Formula & Symmetry & System & Functional & Remark & Magnetic moment [μ_B/atom] & observed \\
\hline
Co2 Ga3 Mn1 & P4/mmm, #123 & - & WC & - & 0.4 & - \\
Fe8 Mn1 Pd1 Pt2 & Amm2, #38 & - & r2SCAN & not the ground state & 2.4 & - \\
Fe7 Sc1 Zr1 & Cm, #8 & - & PBEsol & - & 1.4 & - \\
Nb1 Sn1 Ti2 & P42/mmc, #131 & - & r2SCAN & - & 0.4 & - \\
rhombohedral bismuth ferrite & - & +1% biaxial strain in the (11-20) plane & WC & - & 0.0 & BiFeO3 (perovskite): saturation moment per atom 0.01 μB (in a saturating field, 5 K, weak ferromagnetism of canted antiferromagnet, epitaxial film, SQUID magnetometry) \\
ScTi4Mg5 & P4/mmm & - & r2SCAN & - & 0.5 & - \\
Al1 Cu2 O4 V1 & P-3m1, #164 & - & MS-PBEl & - & 0.2 & - \\
Co1 Ir2 Ru1 & Pmmm, #47 & spins up-up-down & MS0 & - & 0.1 & - \\